DFT results

Task: estimate the DFT-HSE06 result for TlZnAsO4 (space group P2_1).
Answer: formation energy -1.35 eV atom⁻¹